r2SCAN run on NdNiSn2 in Cmcm finished: ρ_calc = 8.21 g/cm³, E_hull (compound itself excluded from the hull) = 88 meV per atom, N(E_F) = 0.46 per eV per atom
PBE run on Ba3Cu2Au2 in Immm finished: ρ_calc = 6.99 g/cm³, cohesive energy (E_coh) = 3.07 eV atom⁻¹, N(E_F) = 0.67 per eV per atom
r2SCAN run on half-Heusler TiRuSb finished: ρ_calc = 7.82 g/cm³, E_hull (compound itself excluded from the hull) = 92 meV per atom, cohesive energy (E_coh) = 5.04 eV atom⁻¹, N(E_F) = 0.99 per eV per atom
r2SCAN run on Ba2YAlPo5 in Cmc2_1 finished: ρ_calc = 6.82 g/cm³, E_hull (compound itself excluded from the hull) = 2 meV per atom, cohesive energy (E_coh) = 3.85 eV atom⁻¹
r2SCAN run on Zr5CuSb3 in P6_3/mcm finished: ρ_calc = 7.86 g/cm³, E_hull (compound itself excluded from the hull) = -60 meV per atom, cohesive energy (E_coh) = 5.22 eV atom⁻¹, N(E_F) = 0.48 per eV per atom
r2SCAN run on Pt3B in Cm finished: ρ_calc = 18.21 g/cm³, E_hull (compound itself excluded from the hull) = 13 meV per atom, cohesive energy (E_coh) = 6.03 eV atom⁻¹, N(E_F) = 0.35 per eV per atom
r2SCAN+rVV10 run on Pb3Bi in Pm-3m finished: ρ_calc = 11.20 g/cm³, E_hull (compound itself excluded from the hull) = 22 meV per atom, cohesive energy (E_coh) = 2.94 eV atom⁻¹, N(E_F) = 0.51 per eV per atom
r2SCAN+rVV10 run on LuAuSn in P-6m2, no spin finished: ρ_calc = 12.25 g/cm³, cohesive energy (E_coh) = 4.72 eV atom⁻¹, N(E_F) = 0.154 per eV per atom
PBE run on CsRh4Pb4 in I4/m finished: ρ_calc = 9.10 g/cm³, E_hull (compound itself excluded from the hull) = 206 meV per atom, cohesive energy (E_coh) = 3.83 eV atom⁻¹, N(E_F) = 0.75 per eV per atom
r2SCAN run on MnCu3Be4 in Im-3m finished: ρ_calc = 5.97 g/cm³, E_hull (compound itself excluded from the hull) = 77 meV per atom, cohesive energy (E_coh) = 3.83 eV atom⁻¹, N(E_F) = 0.47 per eV per atom
r2SCAN+rVV10 run on rubidium lead bromide in Pnma finished: ρ_calc = 4.81 g/cm³, E_hull (compound itself excluded from the hull) = 17 meV per atom, cohesive energy (E_coh) = 3.12 eV atom⁻¹
r2SCAN run on CuGaCl4 in P222 finished: ρ_calc = 1.79 g/cm³, E_hull (compound itself excluded from the hull) = 14 meV per atom, cohesive energy (E_coh) = 3.09 eV atom⁻¹
r2SCAN run on SrLaH5 in Cc finished: ρ_calc = 4.18 g/cm³, E_hull (compound itself excluded from the hull) = 8 meV per atom, cohesive energy (E_coh) = 3.16 eV atom⁻¹
r2SCAN+rVV10 run on CrUO5(SO4) in P21/c finished: ρ_calc = 4.35 g/cm³, E_hull (compound itself excluded from the hull) = 50 meV per atom, cohesive energy (E_coh) = 5.31 eV atom⁻¹
r2SCAN run on Ti4Ni2Cu2Hg3 in I4/mmm finished: ρ_calc = 9.97 g/cm³, E_hull (compound itself excluded from the hull) = 84 meV per atom, cohesive energy (E_coh) = 3.51 eV atom⁻¹, N(E_F) = 0.64 per eV per atom
PBEsol run on IrB3S3 in Cmc2_1 finished: ρ_calc = 6.39 g/cm³
r2SCAN+rVV10 run on Li3SrAlS4 in P2_1/m finished: ρ_calc = 2.28 g/cm³, E_hull (compound itself excluded from the hull) = 68 meV per atom, cohesive energy (E_coh) = 4.18 eV atom⁻¹
r2SCAN run on WFeP2 in P6_3/mmc finished: ρ_calc = 9.32 g/cm³, E_hull (compound itself excluded from the hull) = 25 meV per atom, cohesive energy (E_coh) = 5.26 eV atom⁻¹, N(E_F) = 0.33 per eV per atom
r2SCAN run on La2Be2SnO7 in P-421m finished: ρ_calc = 5.65 g/cm³, E_hull (compound itself excluded from the hull) = 68 meV per atom, cohesive energy (E_coh) = 6.20 eV atom⁻¹
r2SCAN run on LiBaSrPt in F-43m finished: ρ_calc = 6.09 g/cm³, cohesive energy (E_coh) = 3.13 eV atom⁻¹, N(E_F) = 0.794 per eV per atom
r2SCAN+rVV10 run on Ca2HfZrSb2 in P-4m2 finished: ρ_calc = 6.28 g/cm³, E_hull (compound itself excluded from the hull) = 54 meV per atom, cohesive energy (E_coh) = 4.65 eV atom⁻¹, N(E_F) = 0.28 per eV per atom
PBE run on KLaCu4 in P6/mmm finished: ρ_calc = 5.07 g/cm³, E_hull (compound itself excluded from the hull) = 179 meV per atom, cohesive energy (E_coh) = 3.16 eV atom⁻¹, N(E_F) = 0.37 per eV per atom
r2SCAN run on CuIrO2 in R-3m finished: ρ_calc = 9.78 g/cm³, cohesive energy (E_coh) = 4.74 eV atom⁻¹
r2SCAN run on LuMgCu4 in F-43m finished: ρ_calc = 8.44 g/cm³, E_hull (compound itself excluded from the hull) = -33 meV per atom, cohesive energy (E_coh) = 3.84 eV atom⁻¹, N(E_F) = 0.41 per eV per atom